α-quartz SiO2 (P3221, no. 154), As replacing Si paired with Ga replacing Si, lowest-energy configuration for each charge state by HSEsol (remark: not checked against measurements) → V_rel (q = +1, EF = VBM) 0.3 Å³, relaxation volume ΔV_rel of the +1 charge state, Fermi energy at the conduction band edge 17.0 Å³
ferroelectric orthorhombic HfO2, Si replacing Hf paired with a missing O atom, q = 0, 3-coordinate O site, point group C1 by PBEsol at r2SCAN's lattice → ⟨d(Si–O)⟩ over 2 O neighbors of the defect Si 1.778 Å